DFT results

DFT (r2SCAN) predicts that the (100) surface of SrGeOSe2 in P212121 (7.0 Å film) has an electron affinity of 2.94 eV.
DFT (r2SCAN) predicts that a (100)-oriented film of TaSiP (film thickness ~8 Å, plane indexed on the ordered lattice) has a density of states within about 0.2 eV of the Fermi level of 0.394 states/eV per atom.